Simulation summary

TASK run on extra H atom at an interstitial site near the amorphous Al2O3/amorphous SiO2 interface, distance to interface 1 = 2.6 Å, in a-Al2O3, CN(O) = 1 at q = +1, CN(Al) = 2 at q = -1 (remark: one site in one model; a metastable level in HSE06; includes a wider rearrangement of the stack; the H stays a proton, with its electrons on the stack's own atoms; the same calculation in HSE06 missed its lab check) finished: defect level (+1/0) above EV of a-Al2O3 = 4.71 eV
HSE06 run on As vacancy close to the interface between Al2O3 and the As-terminated In0.5Ga0.5As(001) surface, at 9.7 Å into In0.5Ga0.5As off interface 1, the As-terminated In0.5Ga0.5As (001) upper face bordering Al2O3, with bonds to 2 Ga and 2 In (remark: one site in one model; one charge is only metastable; this method missed its lab check) finished: defect level (+2/+1) above EV of a-Al2O3 = 3.48 eV, trap level (+2/+1) below EC of a-Al2O3 = 1.96 eV, +1/0 trap level above the In0.5Ga0.5As valence band edge = 0.76 eV, conduction band minimum of In0.5Ga0.5As minus the (+1/0) charge transition level = -0.24 eV, defect level (+1/0) above EV of a-Al2O3 = 4.82 eV, trap level (+1/0) below EC of a-Al2O3 = 0.62 eV